First-principles data

| formula | space group | case | theory | remark | formation energy with Fermi level in mid gap [eV] |
|---|---|---|---|---|---|
| orthorhombic potassium silver antimonide (K$_{2}$AgSb) | Cmcm | substitutional Te impurity at the Sb site, growth conditions most conducive to defect formation | r²SCAN+rVV10 with HSE06 band edges | - | 0.91 |
| monoclinic gallium aluminum nitride (Ga$_{3}$AlN$_{4}$) | Pm | substitutional Mg impurity at the Al site, growth conditions most conducive to defect formation | r²SCAN with HSE06 band edges | further charges may be stable | 0.75 |
| trigonal strontium magnesium copper arsenide (Sr$_{3}$Mg$_{2}$Cu$_{2}$As$_{4}$) | P$\bar{3}$m1 | Mg-on-Sr antisite defect, growth environment most conducive to this defect, lattice site 2c (0, 0, 0.27) | r²SCAN with HSE06 band edges | - | 1.08 |
| double perovskite strontium magnesium tungstate | I4/m | substitutional Nd impurity at the Sr site, growth conditions most conducive to defect formation | r²SCAN with HSE06 band edges | further charges may be stable | -1.18 |
| rhombohedral MgCdTeSe | R3m | substitutional Al impurity at the Mg site, growth conditions most conducive to defect formation | r²SCAN+rVV10 with HSE06 band edges | further charges may be stable | 0.30 |
| K3(SeO4)F | I4/mcm | Sm on K's site, site 8h at 0.19 0.69 0, in the growth that favours it most | r²SCAN with HSE06 band edges | further charges may be stable | 1.22 |
| Cu2HgSnTe2Se2 | C2, #5 | point defect V_Sn, in the growth that favours it most | r²SCAN+rVV10 with HSE06 band edges | - | 2.01 |
| CuInW2O8 | C2/c | F on O's site, site 8f at 0.13 0.32 0.1, in the growth that favours it most | r²SCAN with HSE06 band edges | - | 1.21 |
| triclinic bismuth indium sulfide (Bi$_{3}$In$_{4}$S$_{10}$) | P$\bar{1}$ | substitutional N impurity at the S site, Wyckoff 2i, x = 0.37, y = 0.52, z = 0.9, growth conditions giving the defect its lowest formation energy | r²SCAN with HSE06 band edges | - | 2.30 |
| orthorhombic Li$_{2}$Mg$_{2}$(SO$_{4}$)$_{3}$ | Pbcn | O vacancy, 8d (0.18, 0.17, 0.74), at the defect's most favourable chemical potentials | r²SCAN with HSE06 band edges | further charges may be stable | 1.18 |
| zinc-blende BP | F-43m | B on P's site, in the growth that favours it most | r²SCAN with HSE06 band edges | further charges may be stable | 2.66 |
| tetragonal magnesium orthotitanate | P4$_{1}$22 | substitutional F impurity at the O site, 8d (0.03, 0.26, 0.75), at the defect's most favourable chemical potentials | r²SCAN with HSE06 band edges | further charges may be stable | -1.16 |
| orthorhombic intermetallic Ba$_{2}$ZnBi$_{2}$ | Ibam | Ba vacancy, growth conditions most conducive to defect formation | r²SCAN+rVV10 with HSE06 band edges | - | 1.18 |
| trigonal cadmium zinc selenide (CdZnSe$_{2}$) | P3m1 | native Cd interstitial, growth conditions most conducive to defect formation | r²SCAN+rVV10 with HSE06 band edges | further charges may be stable | 1.12 |
| rhombohedral rubidium thulium oxide (RbTmO$_{2}$) | R$\bar{3}$m | substitutional vanadium impurity at the Tm site, growth conditions most conducive to defect formation | r²SCAN with HSE06 band edges | - | 2.01 |
| tetragonal BaTiO3 | P4mm | Cu on Ba's site, in the growth that favours it most | r²SCAN with HSE06 band edges | By its imaginary polar vibration the perfect crystal would distort at 0 K, and these numbers are for the undistorted form | 1.11 |